Relaxed structures from a DFT study of interstitial H in amorphous In-Hf oxide (In:Hf = 5:1)

They can include metastable forms and reference structures, such as a clean host or a free molecule. Learned potentials proposed many of the starting structures, and made any amorphous part.

A periodic cell (HHf10In50O95, net moment 1 μB), relaxed in r2SCAN:
156
Lattice="12.7366 0 0 0 12.7366 0 0 0 12.7366" pbc="T T T"
In 8.961 0.408 0.112
O 4.825 11.132 0.071
O 5.885 4.216 0.212
O 1.842 1.919 0.29
In 4.692 8.485 0.398
O 0.527 11.52 0.427
In 9.987 3.959 0.606
In 7.117 5.947 0.647
O 2.87 9.348 0.809
In 3.452 5.029 0.859
O 11.341 6.023 0.879
O 5.004 6.542 0.934
O 8.927 7.112 0.867
In 8.491 9.158 0.878
O 10.154 11.72 0.994
In 6.777 2.694 1.229
O 5.16 1.158 1.303
O 1.278 4.601 1.318
In 1.35 7.986 1.431
Hf 6.083 12.127 1.404
In 0.226 2.725 1.521
O 8.277 4.364 1.71
O 7.686 0.764 1.883
O 2.83 12.032 1.923
In 3.154 1.454 1.955
O 10.947 2.762 2.074
O 7.638 10.707 2.124
O 3.586 3.526 2.349
O 10.105 9.113 2.301
O 2.829 6.644 2.463
In 0.681 11.788 2.515
O 5.055 8.941 2.61
O 0.961 1.118 2.67
In 10.664 7.088 2.668
O 6.923 6.262 2.901
O 1.334 9.721 2.926
In 3.422 10.243 2.881
Hf 9.627 11.039 2.874
O 0.115 7.189 3.039
In 4.964 6.909 3.234
O 5.346 11.578 3.26
O 6.599 3.137 3.371
In 1.394 5.375 3.381
O 11.648 10.984 3.501
O 0.401 3.513 3.683
Hf 8.006 4.808 3.82
O 10.006 5.471 3.812
In 7.996 1.388 3.892
In 6.497 9.914 4.049
O 9.582 12.73 4.007
In 4.664 3.318 4.143
In 11.063 3.302 4.125
O 3.488 1.465 4.207
In 12.666 9.096 4.298
O 9.045 3.035 4.437
O 4.511 5.396 4.546
O 8.514 10.152 4.461
In 1.257 1.713 4.681
O 10.961 8.057 4.779
O 0.819 12.311 4.924
O 3.339 10.569 4.954
O 5.776 8.147 5.108
In 11.354 12.424 5.147
In 4.63 12.471 5.115
O 6.498 0.813 5.21
O 1.923 4.983 5.35
O 11.88 1.648 5.486
O 8.702 7.261 5.52
O 7.316 4.958 5.725
Hf 9.483 9.136 5.852
O 11.283 4.31 5.994
In 10.5 6.252 5.996
O 5.782 10.849 6.099
O 10.708 10.792 6.242
O 4.572 3.47 6.335
O 3.081 7.465 6.288
In 4.318 9.178 6.316
O 0.548 9.508 6.256
Hf 3.646 5.543 6.387
In 1.88 11.322 6.428
In 6.939 6.97 6.521
O 1.517 2.33 6.733
O 3.384 0.049 6.799
In 0.606 4.44 6.898
In 7.216 0.839 7.12
O 12.687 6.488 7.097
O 7.986 9.247 7.225
In 3.518 2.037 7.427
O 8.123 2.655 7.367
In 6.444 3.953 7.384
O 5.387 5.879 7.479
In 1.479 7.994 7.535
O 10.432 8.183 7.538
In 10.088 3.287 7.568
In 12.639 1.31 7.701
O 2.751 9.876 7.705
In 11.874 10.107 7.853
O 10.597 1.029 7.978
O 2.455 4.92 7.974
O 5.527 1.508 8.125
O 9.913 5.447 8.103
In 6.54 10.574 8.073
O 0.462 11.959 8.062
O 12.127 3.319 8.292
O 5.258 8.814 8.267
O 7.887 12.163 8.374
O 7.661 6.966 8.639
In 11.54 6.778 8.861
Hf 8.919 8.72 9.001
O 10.126 10.303 8.996
O -0.001 8.645 9.061
In 9.919 12.288 9.276
H 0.049 5.165 9.362
O 3.399 2.284 9.533
O 7.069 4.075 9.526
O 2.405 7.58 9.495
In 3.596 9.577 9.546
O 9.698 3.423 9.79
In 5.851 7.237 9.752
O 5.139 11.336 9.762
In 4.751 0.657 9.945
Hf 8.653 5.459 9.93
O 7.456 9.72 9.944
O 0.467 1.496 10.05
In 2.609 5.507 10.002
O 9.806 7.292 10.134
O 4.611 5.686 10.203
In 0.873 12.098 10.214
In 11.714 3.031 10.334
In 8.032 2.282 10.453
O 1.018 4.165 10.632
O 11.675 11.658 10.665
O 9.266 0.663 10.812
O 1.96 10.261 10.79
O 12.173 6.642 10.935
O 6.034 1.891 11.027
In 5.371 3.935 10.966
In 0.978 8.278 10.98
O 4.847 8.792 11.01
O 2.761 0.18 11.056
Hf 2.108 2.348 11.112
O 7.208 6.298 11.197
Hf 6.275 10.48 11.378
O 3.341 3.923 11.744
O 9.665 5.299 11.677
Hf 10.468 7.215 12.133
O 9.914 9.22 12.062
O 1.917 6.743 12.304
O 11.845 3.405 12.354
In 0.277 5.313 12.386
O 7.274 11.897 12.38
In 11.516 10.579 12.456
O 8.506 2.467 12.571
In 2.635 11.331 12.625
O 12.497 8.625 12.723
O 6.69 9.012 12.701

A periodic cell (HHf10In50O95, net moment 1 μB), relaxed in HSE06:
156
Lattice="12.7366 0 0 0 12.7366 0 0 0 12.7366" pbc="T T T"
O 5.962 4.211 0.148
O 4.844 11.143 0.09
In 8.978 0.419 0.176
O 1.814 1.889 0.29
In 4.723 8.493 0.393
O 0.543 11.434 0.504
In 9.986 3.955 0.58
In 7.12 5.942 0.627
In 3.326 5.058 0.77
O 11.33 5.967 0.832
O 2.877 9.312 0.791
O 4.969 6.531 0.914
O 8.927 7.119 0.868
In 8.515 9.16 0.866
O 10.171 11.71 0.997
In 6.756 2.706 1.247
O 1.165 4.576 1.245
O 5.166 1.162 1.317
Hf 6.104 12.136 1.409
In 0.203 2.69 1.496
In 1.309 8.063 1.499
O 8.286 4.372 1.695
O 7.685 0.774 1.906
In 3.153 1.464 1.937
O 2.839 12.024 1.926
O 10.958 2.807 2.063
O 7.672 10.719 2.099
O 3.551 3.559 2.278
O 2.715 6.625 2.335
O 10.107 9.093 2.314
In 10.644 7.07 2.643
O 5.045 8.932 2.61
In 0.711 11.785 2.558
O 0.948 1.12 2.677
O 6.909 6.254 2.867
In 3.443 10.255 2.895
Hf 9.643 11.021 2.876
O 0.058 7.195 3.042
O 1.363 9.703 2.979
In 4.959 6.9 3.168
In 1.335 5.368 3.339
O 5.379 11.574 3.266
O 6.568 3.143 3.367
O 11.668 10.952 3.518
O 0.379 3.502 3.704
Hf 7.985 4.787 3.784
O 9.984 5.5 3.832
In 8.018 1.364 3.9
O 9.63 12.732 3.981
In 11.059 3.309 4.147
In 4.618 3.374 4.081
In 6.5 9.92 4.072
O 3.494 1.5 4.173
In 12.654 9.084 4.324
O 9.048 3.034 4.352
O 4.431 5.445 4.481
O 8.514 10.158 4.45
In 1.264 1.723 4.678
O 10.954 8.061 4.825
O 0.835 12.33 4.898
O 3.366 10.602 4.954
O 5.78 8.18 5.115
In 11.39 12.409 5.126
In 4.669 12.494 5.112
O 6.573 0.769 5.239
O 1.859 5.079 5.331
O 11.846 1.617 5.613
O 8.69 7.307 5.59
O 7.295 4.973 5.684
Hf 9.485 9.174 5.87
O 11.272 4.328 6.026
In 10.464 6.26 5.979
O 5.786 10.873 6.123
O 4.547 3.517 6.275
O 3.084 7.511 6.296
In 4.329 9.209 6.331
O 0.542 9.531 6.264
O 10.695 10.847 6.278
Hf 3.612 5.579 6.363
In 1.895 11.354 6.417
In 6.905 6.959 6.491
O 1.52 2.39 6.704
O 3.393 0.098 6.752
In 0.605 4.479 6.911
In 7.275 0.921 7.146
O 12.697 6.49 7.214
O 8.016 9.365 7.246
O 8.205 2.725 7.304
In 3.53 2.074 7.367
In 6.439 3.957 7.353
O 5.372 5.88 7.429
In 1.478 8.027 7.534
O 10.422 8.247 7.56
In 12.685 1.399 7.738
In 10.145 3.409 7.684
O 2.763 9.931 7.696
In 11.875 10.133 7.861
O 2.449 4.998 7.978
O 0.451 11.996 8.031
O 5.561 1.613 8.075
O 9.902 5.511 8.123
In 6.551 10.64 8.085
O 5.27 8.862 8.281
O 10.726 1.211 8.453
O 12.209 3.439 8.465
O 7.896 12.276 8.476
O 7.629 7.021 8.623
In 11.487 6.841 8.86
Hf 8.897 8.749 8.997
O 10.148 10.32 9.046
O 12.731 8.673 9.075
O 2.439 7.663 9.449
In 9.889 12.26 9.382
O 3.339 2.182 9.458
O 7.014 4.113 9.502
In 3.598 9.604 9.536
H 0.469 3.92 9.691
In 5.834 7.276 9.749
O 5.156 11.374 9.742
O 9.573 3.462 9.82
In 4.758 0.675 9.865
Hf 8.594 5.493 9.936
In 2.634 5.599 10.018
O 7.485 9.799 9.958
O 0.459 1.433 10.08
O 9.761 7.318 10.149
O 4.627 5.708 10.192
In 0.898 12.043 10.161
In 11.257 2.296 10.417
O 1.098 4.09 10.447
In 7.977 2.308 10.507
O 11.707 11.68 10.727
O 12.146 6.563 10.844
O 1.967 10.247 10.797
O 9.558 0.856 10.91
In 1 8.225 10.948
O 6.012 1.891 10.976
In 5.349 3.951 10.95
O 4.86 8.836 11.011
O 2.764 0.148 11.075
Hf 2.116 2.25 11.1
O 7.185 6.361 11.192
Hf 6.269 10.518 11.379
O 3.339 3.839 11.713
O 9.58 5.312 11.694
O 1.956 6.45 11.987
Hf 10.459 7.167 12.12
O 9.995 9.194 12.114
O 11.784 3.289 12.208
In 0.194 5.184 12.244
O 7.294 11.964 12.343
In 11.561 10.556 12.478
O 8.47 2.446 12.601
In 2.631 11.308 12.634
O 12.601 8.546 12.709
O 6.71 9.061 12.701

A periodic cell (HHf10In50O95, charge -1), relaxed in r2SCAN:
156
Lattice="12.7366 0 0 0 12.7366 0 0 0 12.7366" pbc="T T T"
O 5.993 4.173 0.027
O 6.706 8.956 0.027
In 8.984 0.332 0.075
O 12.675 8.855 0.114
O 4.877 11.13 0.08
O 0.507 11.7 0.147
O 1.709 1.875 0.396
In 4.677 8.48 0.412
In 7.056 5.936 0.499
In 9.993 3.91 0.556
O 8.828 7.089 0.826
In 3.355 5.103 0.88
O 11.294 6.081 0.896
O 4.95 6.513 0.867
O 2.892 9.405 0.87
In 8.501 9.144 0.954
O 10.203 11.713 1.038
In 6.787 2.66 1.11
O 5.171 1.129 1.29
O 1.212 4.639 1.414
Hf 6.127 12.11 1.431
In 1.365 8.048 1.529
In 0.221 2.74 1.631
O 8.259 4.356 1.593
O 7.708 0.76 1.873
In 3.18 1.494 1.911
O 2.751 12.085 1.89
O 10.963 2.877 2.114
O 7.662 10.698 2.224
O 3.591 3.551 2.349
O 10.131 9.147 2.319
In 0.556 11.811 2.25
O 2.84 6.687 2.547
O 5.028 8.976 2.606
In 10.749 7.153 2.749
O 0.772 1.032 2.837
O 6.863 6.313 2.756
O 1.286 9.846 2.946
In 3.406 10.314 2.894
Hf 9.702 11.084 2.975
O 0.148 7.235 3.099
In 4.943 6.94 3.205
O 6.585 3.15 3.251
O 5.301 11.572 3.257
In 1.37 5.431 3.452
O 11.698 11.158 3.544
Hf 7.945 4.854 3.63
O 0.443 3.495 3.792
O 9.932 5.525 3.763
In 7.97 1.474 3.888
O 9.494 0.031 4.111
O 3.432 1.465 4.124
In 4.702 3.292 4.117
In 6.55 9.95 4.058
In 11.039 3.513 4.151
O 8.99 3.16 4.366
In 12.616 9.31 4.386
O 4.533 5.388 4.506
O 8.585 10.198 4.549
In 1.308 1.72 4.741
O 10.983 8.139 4.783
O 3.237 10.685 4.981
O 6.398 0.856 5.113
O 5.714 8.224 5.07
In 4.563 12.522 5.094
O 8.58 7.432 5.316
O 1.921 5.149 5.414
O 7.292 5.135 5.529
In 11.02 12.71 5.568
O 0.445 0.018 5.743
O 11.271 2.045 5.684
O 11.48 4.729 5.947
Hf 9.574 9.147 5.911
In 9.981 6.105 6.048
O 5.759 10.896 6.111
O 10.873 10.712 6.208
O 4.807 3.439 6.268
Hf 3.754 5.517 6.341
In 4.298 9.244 6.309
O 0.642 9.556 6.334
O 3.173 7.455 6.435
In 6.901 7.117 6.479
In 1.905 11.448 6.574
O 3.321 0.257 6.729
O 1.522 2.397 6.735
In 0.634 4.393 6.89
In 6.989 0.745 7.071
O 8.106 2.432 7.182
O 7.972 9.156 7.218
In 10.113 3.022 7.33
In 6.781 4.077 7.252
In 3.562 2.274 7.537
O 5.462 5.909 7.482
O 10.369 7.782 7.503
O 9.141 4.962 7.687
In 1.593 8.108 7.651
O 2.853 9.967 7.748
O 10.782 0.522 7.776
In 0.076 1.188 7.82
O 2.82 4.469 7.853
In 12.024 10.296 7.958
O 0.723 6.18 8.055
In 6.553 10.511 8.087
O 5.401 1.322 8.214
O 12.088 3.155 8.168
O 7.91 12.072 8.181
O 5.279 8.785 8.262
O 0.668 11.903 8.378
O 7.639 6.929 8.594
O 10.131 10.132 8.795
In 11.675 6.822 8.977
Hf 8.885 8.591 9.001
O 0.027 8.71 9.085
In 9.82 12.12 9.236
H 11.188 5.111 9.349
O 6.989 3.981 9.468
In 2.433 5.543 9.615
O 2.498 7.694 9.614
In 3.656 9.624 9.613
O 3.467 2.376 9.703
O 9.659 3.243 9.665
In 5.737 7.069 9.654
Hf 8.611 5.331 9.783
O 5.178 11.287 9.823
O 7.549 9.741 9.958
In 4.69 0.6 10.052
O 0.444 1.55 10.114
O 9.772 7.161 10.085
In 11.739 3.354 10.222
O 4.403 5.6 10.204
In 7.997 2.214 10.428
In 0.765 12.177 10.54
O 1.089 4.249 10.63
O 11.54 11.54 10.605
O 9.038 0.449 10.731
O 2.02 10.305 10.842
In 5.206 3.81 10.876
O 7.174 6.25 11.05
O 4.912 8.749 11.027
O 6.039 1.807 11.088
O 12.193 6.817 11.087
In 1.041 8.339 11.101
O 2.788 0.247 11.161
Hf 2.077 2.413 11.22
Hf 6.335 10.394 11.406
O 9.578 5.188 11.616
O 3.357 3.755 12.006
Hf 10.308 7.076 12.114
O 9.89 9.129 12.066
O 11.877 3.492 12.308
In 0.285 5.384 12.434
In 11.449 10.517 12.433
O 8.596 2.372 12.529
O 1.908 6.806 12.504
O 7.341 11.765 12.471
In 2.733 11.341 12.62

A periodic cell (HHf10In50O95, charge -1), relaxed in HSE06:
156
Lattice="12.7366 0 0 0 12.7366 0 0 0 12.7366" pbc="T T T"
O 6.688 8.991 0.04
In 8.978 0.297 0.082
O 0.006 8.907 0.119
O 4.873 11.149 0.072
O 0.519 11.713 0.155
O 1.724 1.907 0.411
In 4.688 8.463 0.412
In 7.037 5.905 0.482
In 9.992 3.888 0.555
O 4.937 6.489 0.835
O 8.75 7.088 0.76
In 3.314 5.106 0.88
O 11.271 6.128 0.904
In 8.491 9.137 0.944
O 2.921 9.396 0.874
O 10.201 11.692 1.039
In 6.8 2.65 1.142
O 5.191 1.121 1.285
O 1.186 4.649 1.428
Hf 6.135 12.095 1.434
In 1.385 8.053 1.53
O 8.265 4.343 1.586
In 0.255 2.737 1.675
O 7.709 0.745 1.888
In 3.21 1.488 1.894
O 2.769 12.077 1.883
O 11.01 2.93 2.118
O 7.668 10.684 2.229
In 0.579 11.803 2.246
O 3.608 3.548 2.319
O 10.089 9.105 2.324
O 2.841 6.663 2.541
O 5.023 8.951 2.62
O 6.835 6.267 2.743
In 10.779 7.157 2.785
O 0.789 1.01 2.854
In 3.422 10.311 2.897
O 1.318 9.842 2.951
Hf 9.717 11.053 2.981
O 0.169 7.238 3.095
In 4.939 6.92 3.188
O 6.576 3.13 3.263
O 5.307 11.548 3.265
In 1.354 5.433 3.461
O 11.719 11.112 3.501
Hf 7.957 4.836 3.618
O 0.47 3.464 3.813
O 9.921 5.539 3.756
In 7.977 1.443 3.9
O 9.517 0.008 4.117
O 3.458 1.474 4.095
In 4.692 3.312 4.098
In 6.555 9.943 4.064
In 11.049 3.519 4.17
O 8.998 3.138 4.281
In 12.652 9.324 4.385
O 4.538 5.394 4.508
O 8.586 10.178 4.551
In 1.359 1.695 4.748
O 11.013 8.184 4.777
O 3.239 10.68 4.983
O 6.427 0.799 5.123
O 5.729 8.236 5.088
In 4.57 12.513 5.092
O 1.929 5.164 5.404
O 8.62 7.422 5.352
O 7.331 5.126 5.534
In 10.991 0.006 5.612
O 11.166 2.079 5.731
O 0.408 0.049 5.762
O 11.568 4.826 5.844
Hf 9.596 9.147 5.915
In 9.994 6.08 6.076
O 5.74 10.892 6.136
O 10.859 10.745 6.239
O 4.788 3.434 6.259
Hf 3.748 5.527 6.34
In 4.298 9.247 6.319
O 0.641 9.578 6.338
In 6.918 7.105 6.457
O 3.17 7.467 6.456
O 3.252 0.291 6.637
In 1.889 11.451 6.571
O 1.501 2.417 6.732
In 0.627 4.418 6.874
In 6.961 0.742 7.093
O 8.056 2.436 7.154
In 6.751 4.078 7.231
O 7.99 9.171 7.221
In 10.066 2.95 7.414
O 5.478 5.906 7.446
In 3.535 2.279 7.522
O 10.384 7.788 7.514
O 9.203 4.934 7.695
In 1.59 8.12 7.66
O 10.765 0.558 7.822
In 0.071 1.213 7.833
O 2.808 4.488 7.845
O 2.851 9.976 7.752
In 12.021 10.306 7.969
O 0.71 6.198 8.053
In 6.559 10.504 8.089
O 5.319 1.249 8.17
O 12.076 3.178 8.16
O 7.895 12.078 8.191
O 5.275 8.789 8.276
O 0.652 11.922 8.379
O 7.647 6.925 8.569
O 10.139 10.141 8.826
In 11.682 6.841 8.999
Hf 8.886 8.592 8.992
O 0.033 8.725 9.082
In 9.809 12.12 9.255
O 7.001 3.97 9.442
H 11.198 5.125 9.38
In 2.435 5.547 9.609
In 5.746 7.075 9.642
O 2.481 7.693 9.626
In 3.652 9.623 9.614
O 3.436 2.365 9.681
O 9.659 3.21 9.676
Hf 8.603 5.325 9.77
O 5.163 11.292 9.823
In 4.662 0.601 10.04
O 7.542 9.73 9.959
O 0.448 1.568 10.113
O 4.414 5.592 10.148
O 9.758 7.154 10.08
In 11.752 3.384 10.214
In 8.001 2.217 10.478
In 0.768 12.193 10.543
O 1.103 4.271 10.642
O 11.55 11.56 10.629
O 9.016 0.436 10.743
O 2.028 10.311 10.841
In 5.217 3.826 10.866
O 6.024 1.817 11.018
O 7.155 6.24 11.02
O 4.907 8.752 11.028
O 12.177 6.847 11.104
In 1.043 8.344 11.109
O 2.774 0.252 11.167
Hf 2.081 2.432 11.221
Hf 6.315 10.401 11.398
O 9.553 5.166 11.612
O 3.377 3.772 11.994
Hf 10.262 7.059 12.116
O 9.917 9.122 12.097
O 11.862 3.532 12.286
In 11.467 10.516 12.437
In 0.254 5.403 12.451
O 1.885 6.798 12.519
O 7.332 11.761 12.475
O 8.609 2.335 12.558
In 2.734 11.329 12.62
O 6.063 4.127 12.721

A periodic cell (Hf10In50O95), relaxed in r2SCAN:
155
Lattice="12.7366 0 0 0 12.7366 0 0 0 12.7366" pbc="T T T"
O 6.713 8.986 0.013
In 8.976 0.396 0.074
O 4.864 11.09 0.108
O 5.877 4.216 0.231
O 0.52 11.52 0.221
O 1.805 1.878 0.349
In 4.697 8.489 0.436
In 9.99 3.946 0.588
In 7.128 5.955 0.654
In 3.484 4.995 0.885
O 11.379 6.028 0.871
O 5.003 6.538 0.942
O 8.976 7.113 0.92
O 2.864 9.341 0.855
In 8.501 9.149 0.968
O 10.189 11.765 1.04
In 6.786 2.687 1.218
O 5.155 1.138 1.331
O 1.316 4.603 1.306
In 1.331 7.973 1.434
Hf 6.11 12.124 1.43
In 0.235 2.728 1.553
O 8.273 4.361 1.701
O 7.702 0.778 1.879
O 2.762 12.021 1.894
In 3.142 1.418 2
O 10.944 2.765 2.047
O 7.664 10.734 2.16
O 10.187 9.179 2.332
In 0.56 11.789 2.292
O 3.578 3.489 2.37
O 2.842 6.651 2.483
In 10.701 7.106 2.667
O 5.017 8.957 2.651
O 0.889 1.041 2.754
O 6.921 6.293 2.891
O 1.247 9.794 2.892
In 3.366 10.264 2.908
Hf 9.665 11.096 2.942
O 0.128 7.219 3.046
In 4.953 6.911 3.247
O 5.314 11.579 3.268
O 6.58 3.158 3.355
In 1.402 5.398 3.386
O 0.41 3.547 3.635
O 11.688 11.18 3.592
Hf 7.993 4.837 3.825
O 10.002 5.483 3.782
In 7.95 1.435 3.896
In 11.029 3.402 4.066
In 6.484 9.919 4.059
O 9.447 12.716 4.144
O 3.429 1.429 4.234
In 4.652 3.282 4.152
In 12.608 9.228 4.331
O 9.011 3.079 4.421
O 4.524 5.376 4.543
O 8.511 10.112 4.45
In 1.118 1.738 4.725
O 10.974 8.052 4.785
O 3.26 10.622 4.985
O 5.769 8.134 5.121
In 4.595 12.478 5.132
O 6.434 0.865 5.213
O 11.725 1.836 5.311
O 1.912 4.995 5.362
In 11.131 12.6 5.44
O 8.672 7.225 5.481
O 0.578 12.612 5.709
O 7.315 4.927 5.75
Hf 9.464 9.109 5.849
O 11.313 4.402 5.979
In 10.477 6.281 6.019
O 5.762 10.832 6.087
O 10.728 10.691 6.204
O 4.582 3.456 6.315
O 3.093 7.445 6.302
In 4.31 9.164 6.315
O 0.583 9.502 6.283
Hf 3.656 5.52 6.376
In 6.926 6.941 6.532
In 1.921 11.34 6.596
O 1.526 2.352 6.756
O 3.479 0.048 6.919
In 0.621 4.384 6.916
In 7.205 0.834 7.1
O 7.967 9.208 7.222
O 0.052 6.402 7.299
In 3.526 2.073 7.45
O 8.202 2.61 7.387
In 6.455 3.898 7.404
In 10.135 3.318 7.499
O 5.388 5.843 7.505
O 10.411 8.104 7.514
In 1.495 7.975 7.561
O 10.746 0.645 7.658
In 0.057 1.144 7.748
O 2.796 9.828 7.736
In 11.917 10.134 7.86
O 2.512 4.815 7.963
O 9.946 5.427 8.142
In 6.528 10.547 8.072
O 5.598 1.635 8.159
O 12.113 3.176 8.245
O 5.267 8.785 8.282
O 0.558 11.82 8.33
O 7.899 12.119 8.287
O 7.668 6.929 8.647
In 11.524 6.812 8.886
Hf 8.908 8.693 8.998
O 10.143 10.243 8.97
O 12.734 8.651 9.08
In 9.917 12.242 9.224
O 7.089 4.066 9.535
O 2.412 7.532 9.509
O 3.396 2.245 9.556
In 3.614 9.546 9.584
O 9.744 3.378 9.767
In 5.847 7.19 9.755
O 5.17 11.332 9.787
In 4.766 0.651 9.945
Hf 8.672 5.438 9.938
O 7.471 9.716 9.942
In 2.604 5.445 9.959
O 0.475 1.461 10.093
O 4.597 5.656 10.24
O 9.8 7.294 10.157
In 11.786 3.087 10.314
In 8.037 2.276 10.418
In 0.806 12.068 10.443
O 1.046 4.122 10.618
O 9.17 0.596 10.733
O 11.545 11.701 10.707
O 1.994 10.211 10.834
O 12.181 6.55 10.877
O 6.043 1.878 11.048
In 5.374 3.909 10.987
In 0.975 8.248 10.98
O 4.877 8.771 11.038
O 2.79 0.168 11.12
Hf 2.12 2.316 11.161
O 7.215 6.281 11.209
Hf 6.314 10.444 11.404
O 9.67 5.294 11.687
O 3.353 3.869 11.786
Hf 10.491 7.212 12.146
O 9.84 9.203 12.083
O 11.863 3.404 12.349
O 1.877 6.789 12.347
In 0.304 5.289 12.374
In 11.422 10.544 12.43
O 7.295 11.872 12.403
O 8.527 2.449 12.541
In 2.72 11.295 12.613
O 12.418 8.605 12.68

A periodic cell (HHf10In50O95, charge +1), relaxed in r2SCAN:
156
Lattice="12.7366 0 0 0 12.7366 0 0 0 12.7366" pbc="T T T"
In 8.946 0.405 0.106
O 4.813 11.113 0.089
O 1.853 1.955 0.291
O 5.829 4.225 0.281
In 4.696 8.507 0.406
O 0.521 11.524 0.431
In 9.974 3.948 0.611
In 7.109 5.956 0.674
O 2.848 9.334 0.804
In 3.5 4.98 0.922
O 11.347 6.043 0.89
O 4.986 6.557 0.939
O 8.927 7.118 0.86
In 8.493 9.166 0.879
O 10.144 11.728 0.996
In 6.77 2.684 1.227
O 5.146 1.156 1.321
O 1.291 4.626 1.333
Hf 6.075 12.124 1.413
In 0.235 2.744 1.53
In 1.337 7.996 1.457
O 8.266 4.361 1.708
O 7.679 0.764 1.889
O 2.816 12.026 1.93
In 3.14 1.442 1.967
O 10.96 2.785 2.093
O 7.631 10.702 2.13
O 10.098 9.119 2.319
O 3.554 3.507 2.419
O 2.823 6.647 2.488
In 0.667 11.796 2.524
O 5.051 8.946 2.602
O 0.965 1.132 2.676
In 10.652 7.095 2.683
O 6.908 6.262 2.902
O 1.313 9.723 2.93
In 3.407 10.231 2.879
Hf 9.622 11.052 2.881
O 0.109 7.189 3.054
In 4.959 6.922 3.237
O 5.337 11.562 3.259
O 6.595 3.139 3.377
In 1.39 5.382 3.406
O 11.637 10.994 3.514
O 0.41 3.534 3.723
Hf 7.989 4.801 3.817
O 9.977 5.478 3.815
In 7.992 1.389 3.896
O 9.585 0.01 4.013
In 6.501 9.901 4.045
In 11.058 3.311 4.137
O 3.484 1.444 4.248
In 4.678 3.27 4.173
In 12.642 9.102 4.306
O 9.039 3.038 4.443
O 8.511 10.181 4.474
O 4.526 5.382 4.554
In 1.254 1.713 4.694
O 10.954 8.038 4.808
O 3.323 10.533 4.949
O 0.806 12.317 4.921
O 5.745 8.14 5.1
In 4.637 12.431 5.098
O 6.47 0.841 5.208
In 11.347 12.453 5.161
O 1.922 5.015 5.416
O 11.89 1.677 5.506
O 8.648 7.316 5.474
O 7.363 4.988 5.744
Hf 9.485 9.163 5.857
O 11.262 4.352 5.997
In 10.36 6.234 5.995
O 5.788 10.833 6.085
O 10.713 10.81 6.248
In 4.31 9.178 6.325
O 0.534 9.492 6.268
O 4.579 3.458 6.37
Hf 3.69 5.547 6.352
O 3.091 7.439 6.351
In 1.856 11.295 6.41
In 6.93 7.013 6.538
O 1.548 2.338 6.752
O 3.392 12.695 6.783
In 0.56 4.417 6.867
In 7.222 0.829 7.108
O 7.978 9.241 7.227
O 0.097 6.416 7.337
In 3.578 1.91 7.361
O 8.121 2.646 7.379
In 6.476 3.98 7.382
O 5.398 5.878 7.456
O 10.415 8.16 7.528
In 10.091 3.275 7.598
In 1.487 8.024 7.583
In 12.664 1.337 7.746
O 2.744 9.879 7.711
In 11.879 10.147 7.864
O 10.617 1.052 7.987
O 5.523 1.416 8.144
O 2.514 4.832 8.133
O 9.906 5.45 8.113
In 6.534 10.588 8.072
O 0.469 11.975 8.066
O 12.14 3.372 8.302
O 5.256 8.831 8.269
O 7.922 12.139 8.32
H 2.789 3.976 8.513
O 7.65 6.971 8.66
In 11.505 6.816 8.871
Hf 8.91 8.734 9.006
O 10.124 10.306 8.993
O 12.707 8.69 9.081
In 9.923 12.3 9.27
O 3.345 2.359 9.446
O 7.081 4.076 9.509
O 2.403 7.64 9.53
In 3.599 9.622 9.556
O 9.713 3.429 9.808
In 5.85 7.267 9.768
O 5.138 11.355 9.779
Hf 8.654 5.458 9.949
O 7.446 9.724 9.947
In 4.728 0.693 9.987
O 0.477 1.526 10.047
O 4.6 5.701 10.129
O 9.774 7.305 10.157
In 0.871 12.137 10.225
In 11.764 3.122 10.344
In 2.587 5.672 10.321
In 8.021 2.286 10.444
O 1.025 4.168 10.667
O 11.669 11.684 10.666
O 9.175 0.622 10.794
O 1.954 10.308 10.795
O 12.168 6.592 10.88
O 6.006 1.956 11.038
In 5.422 4.031 10.992
In 0.938 8.332 10.974
O 4.838 8.8 11.014
O 2.788 0.227 11.053
Hf 2.124 2.401 11.11
O 7.156 6.218 11.217
Hf 6.27 10.488 11.381
O 9.667 5.305 11.691
O 3.367 3.972 11.754
Hf 10.479 7.218 12.141
O 9.931 9.227 12.074
O 1.919 6.72 12.218
O 11.834 3.41 12.381
In 0.252 5.311 12.407
O 7.252 11.902 12.394
In 11.509 10.599 12.457
O 8.495 2.466 12.567
In 2.632 11.339 12.63
O 12.498 8.606 12.727
O 6.699 9.004 12.688
